Simulation summary

* C5H4Cl2N2O (Pna2_1): r2SCAN+rVV10 formation energy -0.15 eV/atom
* LaMg2Ag3 (P4/mmm): r²SCAN formation energy -0.20 eV/atom
* TiMnCoRh (F-43m): r²SCAN formation energy -0.54 eV/atom
* Pd7InSb2P2 (I4/mmm): r²SCAN formation energy -0.45 eV/atom
* Zn3B7O13F boracite: r²SCAN formation energy -2.42 eV/atom
* CsYSnI6 (P312): r2SCAN+rVV10 formation energy -1.27 eV/atom
* CoPaNpS4 (P-1): r²SCAN formation energy -1.61 eV/atom
* CaZn4Ge3 (P4/mmm): r²SCAN formation energy -0.20 eV/atom
* Ti3CoPt2 (P4/mmm): r²SCAN formation energy -0.75 eV/atom
* Cs4Ge2S7 (C2/c): r2SCAN+rVV10 formation energy -1.08 eV/atom
* Y3Co2Ga3 (Cmcm): r²SCAN formation energy -0.51 eV/atom
* YPtAg (Cmcm): r²SCAN formation energy -0.88 eV/atom
* Mg5Pd6Ga (Immm): r²SCAN formation energy -0.72 eV/atom
* AgSbSO2F6 (P2_1/c): r²SCAN formation energy -1.91 eV/atom
* Cs3UI6 (P42/m): r2SCAN+U formation energy -1.63 eV/atom
* KLiSnCl6 (P-31c): r2SCAN+rVV10 formation energy -1.69 eV/atom
* Sr2NF (R3m): r²SCAN formation energy -2.01 eV/atom
* Fr3(B12H12)Br (R-3m): r²SCAN formation energy -0.53 eV/atom
* Rb2HgPdBr6 (I4/mmm): r2SCAN+rVV10 formation energy -1.09 eV/atom
* BaAu4In (C2/m): r²SCAN formation energy -0.51 eV/atom
* FeIr2 (Cmcm): r²SCAN formation energy -0.05 eV/atom
* NaHgCdF6 (Pc): r²SCAN formation energy -2.05 eV/atom
* Pd4Pt (I4/m): r²SCAN formation energy -0.02 eV/atom
* Ba3Al (Cmcm): r²SCAN formation energy -0.07 eV/atom
* Mg6IrZn5 (P2/m): r²SCAN formation energy -0.17 eV/atom
* Cs3LiU2S6 (C2/m): r2SCAN+rVV10 formation energy -1.70 eV/atom
* Tl3Sm3NpS8 (R-3m): r2SCAN+rVV10 formation energy -1.72 eV/atom
* FrLaZnSe3 (Cmcm): r2SCAN+rVV10 formation energy -1.66 eV/atom
* In3UBr2Cl6 (C2/m): r2SCAN+U formation energy -1.39 eV/atom
* LaSc2P3 (P-3m1): r²SCAN formation energy -1.67 eV/atom
* ScMgCu2 (Fm-3m): r²SCAN formation energy -0.20 eV/atom
* Zr3Rh2Ga4 (P-6): r²SCAN formation energy -0.83 eV/atom